Computed values

| formula | space group | system | theory | remark | volume [Å3/atom] |
|---|---|---|---|---|---|
| rhombohedral CoGe2PdSi2 | R-3m | - | PBEsol | - | 15.0 |
| orthorhombic ordered Na0.5Li0.5Si | Imm2 | at 3 GPa | MACE-MPA-0 (machine-learned potential) | doubtful: it relaxed to a cell whose proportions differ from the given one's by over 8% | 21.4 |